Calculated properties

With LDA, we obtain for Be-doped rock-salt MgO (8 Be replacing Mg in 16 formula units) (one quasi-random cell, stress-free) (remark: not checked against measurements; the rock-salt cell is probably only metastable; the rock-salt cell is far from its ideal form) an energy relative to 0.5 rock-salt MgO + 0.5 wurtzite BeO of 382.8 meV per formula unit.
Calculations on an O atom (bonded to 4 In at 2.13 to 2.29 Å) in amorphous In<sub>2</sub>O<sub>3</sub> (defect-free, quenched sample 6) with r2SCAN with semicore states (remark: such values missed their lab check; a learned potential made the glass) yield a quadrupole coupling C_Q of ¹⁷O of -0.97 MHz.
With r2SCAN molecular dynamics, we obtain for the recoil ejection of H from the surface of hydroxylated β-Ga2O3(010), with 5.8 terminal OH and 5.8 bridging OH per nm² (kick along the outward normal to the H atom, which has 1 H-O bond to the surface and is outermost, 1.37 nm² cell at 0 K) (remark: not checked against measurements; from the kinematics of one elastic head-on hit from behind, so not a sputtering threshold) a minimum He ion energy to give the threshold recoil of 8.64 eV, a minimum Ne ion energy to give the threshold recoil of 30.6 eV, a minimum Ar ion energy to give the threshold recoil of 57.8 eV, a minimum Kr ion energy to give the threshold recoil of 118 eV, a minimum Xe ion energy to give the threshold recoil of 184 eV and a minimum electron energy to give the threshold recoil of 2.55 keV.
With HSE06 (partly with r2SCAN force constants) + T-matrix and Boltzmann transport, we obtain for an Al interstitial in InP (charge +2, 1 unpaired electron, no free-carrier scattering, 1e20 defects/cm³, 300 K, relaxation-time approximation) (remark: the same calculation in r2SCAN missed its lab check on dopants that give free carriers; the defect's scattering is probably a little low; leaves out scattering by the defect's spin or reorientation) a phonon frequency (below which 50% of the heat is carried) of 1.2 THz and a phonon mean free path (below which 50% of the heat is carried) of 780 nm.
Calculations on SiH<sub>2</sub>I<sub>2</sub> on Si-terminated tetragonal WSi<sub>2</sub>(112) in the presence of preadsorbed chlorine (8.0 × 10¹⁴ atoms/cm²) (1.24 nm² cell) with rev-vdW-DF2 (remark: this method missed its lab check on clean surfaces; the surface itself rearranges; the layer rearranges into a lower form than its reference; the layer has a lower arrangement that the search missed; may include a further rebuilding of the surface) yield an adsorption energy (negative if bound) of -0.44 eV and a change in adsorption energy from the clean surface (positive if weaker) of 0.19 eV.
With r2SCAN+rVV10 on r2SCAN geometries, we obtain for one impact of a neutral 25 eV N atom on bare monoclinic HfO2(-111) (incident along the normal, on a line that passes 0.80 Å from O 1.2 Å below the top and 1.59 Å from Hf 1.2 Å below the top, slab at 0 K) (remark: not checked against measurements; one trajectory, not a mean) a lasting energy change (of the relaxed slab holding the N and whatever left it, at rest, over the untouched slab and the free projectile) of -1.72 eV.
Calculations on an O atom (bonded to 1 In, 1 Ga and 1 Zn; 2.64 Å from the defect) at interstitial H (charge -1; as a hydroxyl; nearest metals Zn at 2.5 Å, In at 2.5 Å, Zn at 2.5 Å, In at 2.6 Å and Zn at 2.6 Å) in a-InGaZnO<sub>4</sub> (cooling rate 3 K/ps) with LAK on r2SCAN geometries (remark: such values missed their lab check; a learned potential made the glass; it may ionize in a larger cell; metals trap two of the electrons, and in HSE06 such forms are almost never as stable as charge +1; includes a lasting rearrangement of the glass) yield a quadrupole coupling C_Q of ¹⁷O of 4.67 MHz.
With harmonic transition-state theory on r2SCAN+rVV10//rev-vdW-DF2, we obtain for the reaction Al(CH3)(Cp)* → Al(Cp)* + CH3* on Al-terminated D023-ZrAl3(110) (remark: the same calculation in rev-vdW-DF2 missed its lab check on barriers) a log10 of the forward rate constant in s⁻¹ (200 °C) of 12.1, a log10 of the forward rate constant in s⁻¹ (300 °C) of 12.1, a log10 of the forward rate constant in s⁻¹ (400 °C) of 12.2 and a log10 of the backward rate constant in s⁻¹ (300 °C, per site at unit coverages) of 10.7.
With r2SCAN on HSE06 geometries, we obtain for Tc on a lattice site in diamond (C) (charge +1, spin 1, about Td symmetry) a net spin on all the C atoms of 0.47 electrons and a net spin on all the Tc atoms of 1.53 electrons.
Calculations on the cleavage of the Si–O bond in the borosilicate glass model cluster Si(OH)<sub>3</sub>–OB(OH)<sub>2</sub> by aqueous H<sub>3</sub>PO<sub>4</sub> in the presence of H<sub>3</sub>O⁺ (3 further explicit waters, etchant at 1 mol/L, its parts already together, associative path) with PBE0-D3(BJ)/SMD//B3LYP-D4 (remark: this method missed its lab check) yield a Gibbs energy of the reactant complex relative to the separated reactants (25 °C) of 20.8 kJ/mol, a Gibbs energy of the first transition state relative to the separated reactants (Si-O forms, 25 °C) of 59.7 kJ/mol, a Gibbs energy of the first intermediate relative to the separated reactants (adduct, 25 °C) of 44.2 kJ/mol, a Gibbs energy of the second transition state relative to the separated reactants (H transfer, 25 °C) of 60.7 kJ/mol, a Gibbs energy of the second intermediate relative to the separated reactants (adduct, 25 °C) of 56.8 kJ/mol and a Gibbs energy of the third transition state relative to the separated reactants (Si-O breaks, 25 °C) of 61.1 kJ/mol.
With RPBE//r2SCAN+rVV10, we obtain for the reaction Zr* + 4 F* + 4 CH4(g) → Zr vacancy + Zr(CH3)4(g) + 4 HF(g) at a top Zr atom (originally bonded to 6 F) on amorphous ZrF4 (1.39 nm² cell) (remark: r2SCAN+rVV10 missed its lab check on which materials etch; one site of one small amorphous model) an overall reaction energy per atom removed of 11.11 eV.
With r2SCAN+rVV10, we obtain for initially bare Ir(111), after adsorbing 7.9 O per nm² (0.76 nm² cell) (remark: from a provisional projection) a mean ICOHP of the intact back bonds to Ir before the modification (surface Ir bonded to 1 O of the added atoms) of -1.53 eV and a mean ICOHP of the intact back bonds to Ir after the modification (surface Ir bonded to 1 O of the added atoms) of -1.36 eV.
With LAK on r2SCAN geometries, we obtain for an O atom (bonded to 1 In and 3 Zn; 3.97 Å from the defect) at an O vacancy holding one H (charge -1; as H on metal; the missing O was bonded to 3 In and 1 Ga; nearest metals Ga at 1.8 Å, In at 2.2 Å, In at 2.4 Å, In at 2.5 Å and Ga at 3.4 Å) in amorphous In-Ga-Zn oxide (In:Ga:Zn = 2:1:2) (remark: such values missed their lab check; a learned potential made the glass; it may ionize in a larger cell; metals trap two of the electrons, and in HSE06 such forms are almost never as stable as charge +1) a quadrupole coupling C_Q of ¹⁷O of 1.14 MHz.
With one-shot HSE06 on r2SCAN+rVV10 orbitals and geometries, we obtain for a freestanding (010)-oriented ZrO<sub>2</sub> thin film 6 cation layers thick, cut from the ferroelectric orthorhombic Pca2_1 phase (polar axis c, 2×1 cell, bare, doped with 1 Al for Zr and 1 interstitial H per 54 Å² cell, dopants in the second cation layer) (remark: not checked against measurements) a solution energy (taking up corundum and H2O and giving off monoclinic ZrO2) of -0.262 eV per Al.
With rev-vdW-DF2//r2SCAN+rVV10, we obtain for the reaction N-SiHCl2* + NH2 → N-SiHCl(NH2)* + Cl (ligand's substitution by a radical; following N-H* + SiHCl3 → N-SiHCl2* + HCl; the grafted Si is bonded to one NH of the surface) on β-phase Si<sub>3</sub>N<sub>4</sub>(0001) with surface group densities of 6.0 nm⁻² (NH<sub>2</sub>) and 6.0 nm⁻² (NH) (1.50 nm² cell) (remark: not checked against measurements; a barrierless path may exist; a higher saddle may lie on the way; a lower path may exist) a transition-state energy (relative to the separated reactants) of -0.02 eV, a reverse barrier (from the adsorbed products) of 1.30 eV and an overall barrier (largest rise from any state to a later one, desorption included) of 1.43 eV.
With r²SCAN, we obtain for GaSb [No. 216] (under a constant hydrostatic tension of 2 GPa, in tension along [100], other stresses relaxed, stress and strain counted from the hydrostatic state) a true tensile stress (at 1% tensile strain) of 0.61 GPa, a true tensile stress (at 2.5% tensile strain) of 1.54 GPa, a true tensile stress (at 5% tensile strain) of 3.11 GPa, a true tensile stress (at 7.5% tensile strain) of 4.68 GPa, a true tensile stress (at 10% tensile strain) of 6.15 GPa and a true tensile stress (at 12.5% tensile strain) of 7.49 GPa.
With rev-vdW-DF2//r2SCAN+rVV10, we obtain for pyridine adsorbed on a free monolayer of MoSe2 (coverage 0.66 per nm², intact) (remark: not checked against measurements) an adsorption energy (negative if bound) of -0.42 eV.
Calculations on a surface Co atom (bonded to 9 Co, and to Zn of the adsorbate; level with the adsorbate-free surface's top heavy atom; one of 3 alike) beside the adsorbed product of the step ZnEt2 → ZnEt* + Et* on clean Co(0001) (coverage 1.19 per nm²) with RPBE ΔSCF on r2SCAN+rVV10 geometries (remark: its lab check passed, but had no case like this; its calibration, in a metal, may not carry over; the product may have lower forms; about the mean of a spin-split line) yield a core-level Co 2p3/2 binding energy (from the Fermi level, calibrated to one measured line) of 778.18 eV.
With HSE, we obtain for Zr-site vanadium in monoclinic ZrO<sub>2</sub> (in its lowest form at each charge) (remark: not checked against measurements) a change in formation energy at a hydrostatic volume change of -1.5% (charge +1, Fermi level at the valence band top) of -66 meV, a change in formation energy at a hydrostatic volume change of +1.5% (charge +1, Fermi level at the valence band top) of 35 meV, a change in formation energy at -2% biaxial strain in the (001) plane (charge +1, Fermi level at the valence band top) of -539 meV, a change in formation energy at +2% biaxial strain in the (001) plane (charge +1, Fermi level at the valence band top) of 291 meV, a change in formation energy at -1% strain under uniaxial stress along [100] (charge +1, Fermi level at the valence band top) of -67 meV and a change in formation energy at +1% strain under uniaxial stress along [100] (charge +1, Fermi level at the valence band top) of 63 meV.
Calculations on the aqueous cleavage of the Si-N bond of Si(OH)3-NHSiH3 (a cluster model of silicon nitride) by F⁻ (2 further explicit waters, etchant at 1 mol/L, associative path) with LC-ωPBE-D3(BJ)/SMD//B3LYP-D4 (remark: this method missed its lab check) yield a Gibbs energy of the product complex relative to the separated reactants (25 °C) of -4.3 kJ/mol.
With transition-state theory on PBEsol with r2SCAN+rVV10's prefactor, we obtain for an isolated Pt adatom at a close-packed step edge of Al(100) (remark: the same calculation in r2SCAN+rVV10 missed its lab check on barriers) a rate per path of descending the step by a hop (25 °C) of 8.2e-23 s⁻¹, a rate per path of descending the step by a hop (100 °C) of 7.4e-16 s⁻¹, a rate per path of descending the step by a hop (250 °C) of 6.2e-08 s⁻¹ and a rate per path of descending the step by a hop (400 °C) of 0.0015 s⁻¹.
With rev-vdW-DF2, we obtain for the reaction Al(C2H5)Cl2* → AlCl2* + C2H5* on Al-terminated Ni2Al3(10-11) (remark: this method missed its lab check) an activation barrier from the adsorbed reactant of 0.86 eV and an energy of the transition state relative to the gas-phase reactant of -1.55 eV.
Calculations on the reaction Te-O + HF → Te-F + H-O of one molecule with one Te-O bond in amorphous TeO2 (at one 2.13 Å bond picked as typical, with the attacked Te bonded to 4 O, and the leaving O to 2 Te at an angle of 132° to the bond) with r2SCAN+rVV10 (remark: this method missed its lab check on reaction energies; a learned potential made the glass; other bonds change too; the molecule splits at another bond first; the attacked bond doesn't fully break) yield a free energy of reaction (each gas at 1 bar, 25 °C) of 0.32 eV, a free energy of reaction (each gas at 1 bar, 400 °C) of 0.90 eV and a free energy of reaction (each gas at 1 bar, 900 °C) of 1.64 eV.
Calculations on Ga on Ti's site next to a vacancy of O in rutile TiO2 [P42/mnm] (charge +2, spin 1/2, about C1 symmetry, nucleus: O with 1 Ga at 2.02 Å and 2 Ti at 2.14 to 2.18 Å, with the most spin) with HSE yield a net p spin on the atom (in its PAW sphere) of 0.719 electrons.
With r²SCAN, we obtain for an H atom (neighbours Ga at 1.56 Å (which has 3 O), In at 2.33 Å (5 O); nearest O at 2.52 and 2.66 Å) at an O vacancy holding one H (charge +1; as H on metal; the missing O was bonded to 2 In and 2 Ga; nearest metals Ga at 1.9 Å, In at 2.3 Å, Ga at 2.4 Å, In at 2.5 Å and Ga at 3.4 Å) in amorphous In-Ga-O with In:Ga = 3:1 (remark: such values missed their lab check, which had only other elements; a learned potential made the glass; the structure isn't a minimum in HSE06; includes a lasting rearrangement of the glass) a quadrupole coupling C_Q of ²H of 0.082 MHz and a field-gradient asymmetry η of 0.08.
Calculations on Al-site Cr in AlN (charge +1, 2 unpaired electrons) with PBEsol (partly with r2SCAN force constants) + T-matrix (remark: not checked against measurements; the defect's scattering is probably a little low; a charged defect's resonance can depend on the cell's size; leaves out scattering by the defect's spin or reorientation) yield a lowest resonant phonon-scattering frequency (sharp or broad, from the scattering phase shifts) of 5.6 THz.
Calculations on OH adsorbed on α-cristobalite SiO<sub>2</sub>(101) with 4.9 NH<sub>2</sub> per nm² (coverage 0.61 per nm², intact) with r2SCAN+rVV10 (remark: the surface is metastable, as it has a lower form; at best metastable, as a reacted form is lower in r2SCAN+rVV10) yield a shortest bond from adsorbate O to surface Si of 1.69 Å and a largest change in O-H bond length on adsorption of -0.013 Å.
With B3LYP-D4/C-PCM, we obtain for the second intermediate along the pathway by which HF breaks the Zr–O bond of Zr(OH)<sub>3</sub>-OZr(OH)<sub>3</sub> (a cluster representing ZrO<sub>2</sub>) in water (no further explicit waters, etchant at 1 mol/L, a path on which the metal first binds the new group; at this point: with the bond whole and a new group other than water on the metal) a Zr-O distance (bond to the leaving group) of 2.266 Å, a Zr-F distance (new bond) of 2.005 Å and an angle between the new bond and the bond to the leaving group of 178 degrees.
With DD-r2SCAN, we obtain for S on O's site in alpha-quartz GeO2 [P3121] (net spin 0 μB at charge +2 and 1 μB at charge +1, in a metastable form at charge +2) (remark: the same atoms are lower as another defect; a lower electronic state was found; such values missed their lab check) a relaxation energy (charge +2, from the geometry of charge +1) of 2.90 eV and a relaxation energy (charge +1, from the geometry of charge +2) of 3.51 eV.
With transition-state theory on HSE06-D3(BJ)//r2SCAN+rVV10, we obtain for the reaction Ga(CH3)2* + H* → GaCH3* + CH4(g) (elimination from an adsorbed fragment; the group's CH3 leaves with the other site's H) at the two atoms of one dimer (Ge-Ga(CH3)2 and Ge-H) on (001)-oriented Si with an otherwise H-saturated 2×1 surface reconstruction (2.36 nm² cell) (remark: not checked against measurements) a log10 of the rate constant of crossing the barrier in s⁻¹ (400 °C) of -1.0, a log10 of the rate constant of crossing the barrier in s⁻¹ (600 °C) of 2.1, a log10 of the rate constant of crossing the barrier in s⁻¹ (800 °C) of 4.0 and a log10 of the rate constant of crossing the barrier in s⁻¹ (1000 °C) of 5.4.
With HSE, we obtain for Y-site Ca next to O-site F in bixbyite Y<sub>2</sub>O<sub>3</sub> (charge +1, spin 1/2, on the Y site with 6 O at a mean 2.28 Å, about C1 symmetry, nucleus: F with 3 Y at 2.34 to 2.47 Å and 1 Ca at 2.43 Å, part of the defect, 3.65 Å from the atom with the most spin) a net spin on the atom (in its Voronoi cell) of 0.000 electrons.
With r²SCAN, we obtain for an O atom (bonded to 2 Ga and 2 Zn; to 1 Ga and 2 Zn without the defect; 3.59 Å from the defect) at an O vacancy holding one H (charge -1; as H on metal; the missing O was bonded to 4 Zn; nearest metals Zn at 1.6 Å, Zn at 1.8 Å, Zn at 1.8 Å, Zn at 2.3 Å and Zn at 3.1 Å) in In-Ga-Zn oxide (amorphous, 1:3:6 metal atomic ratio) (remark: such values missed their lab check; a learned potential made the glass; metals trap two of the electrons, and in HSE06 such forms are almost never as stable as charge +1) a quadrupole coupling C_Q of ¹⁷O of -2.49 MHz and a field-gradient asymmetry η of 0.60.